With HSE06, we obtain for a V4AgGaC2(11-20) slab (P-6m2, No. 187) (t_film = 4.3 Å) a density of states N(E) averaged over approximately E_F ± 0.2 eV of 0.427 states/eV per atom. Calculations on a ZrV2Ru3(110) slab (P4/mmm, No. 123) (t_film = 4.2 Å) with r2SCAN yield a density of states N(E) averaged over approximately E_F ± 0.2 eV of 0.811 states/eV per atom. Calculations on a film, in (001) orientation, of Rh4Pd (slab thickness ca. 14 Å, Miller indices {110} in the underlying cubic lattice, Pt substitution at the outermost Rh positions) with PBEsol yield a density of states N(E) averaged over approximately E_F ± 0.2 eV of 1.715 states/eV per atom. Calculations on a SrRuPF(101) slab (P4/nmm, No. 129) (t_film = 14.5 Å) with r2SCAN yield a density of states N(E) averaged over approximately E_F ± 0.2 eV of 0.245 states/eV per atom. Calculations on the (10-10) surface of ReO3 (P6/mmm) (6.2 Å film) with LDA yield a density of states N(E) averaged over approximately E_F ± 0.2 eV of 0.331 states/eV per atom. Calculations on a Ge2Te3(11-20) slab (R-3m, No. 166) (t_film = 8.1 Å) with LDA yield a density of states N(E) averaged over approximately E_F ± 0.2 eV of 0.308 states/eV per atom. Calculations on a (11-20) film of BaPdAs (about 9 Å thick) with vdW-DF2 yield a density of states N(E) averaged over approximately E_F ± 0.2 eV of 0.775 states/eV per atom. With BLYP, we obtain for a Sc5IrZn4(110) slab (P4/mmm, No. 123) (t_film = 9.3 Å) a density of states N(E) averaged over approximately E_F ± 0.2 eV of 0.944 states/eV per atom. With PBEsol, we obtain for a TiTaZnC(11-20) slab (R3m, No. 160) (t_film = 7.7 Å) a density of states N(E) averaged over approximately E_F ± 0.2 eV of 0.660 states/eV per atom. With HSE06, we obtain for a LaYPS(11-20) slab (R3m, No. 160) (t_film = 8.1 Å) a density of states N(E) averaged over approximately E_F ± 0.2 eV of 0.385 states/eV per atom. With HISS, we obtain for the (010) surface of CoNi2Te2 (Ibam) (5.2 Å film) a density of states N(E) averaged over approximately E_F ± 0.2 eV of 0.524 states/eV per atom. With PBEsol, we obtain for a film, in (101) orientation, of Pd4Si (t ≈ 9 Å, outermost Pd atoms replaced with Pt) a density of states N(E) averaged over approximately E_F ± 0.2 eV of 0.478 states/eV per atom.